BiPSc2 in P63/mmc, No. 194
functional: GGA-PBEsol
elastic stiffness c33: 127.9 GPa
elastic stiffness c44: 62.13 GPa
Poisson's ratio (Hill): 0.369

AsGa2In3P4 in I-4m2, No. 119, Cd-for-In substitution (next to 2 As and 2 P), 1 in 9
functional: GGA-PBEsol
remark: doubtful: it relaxed to a cell whose proportions differ from the given one's by over 8%
substitution energy E_sub: 0.79 eV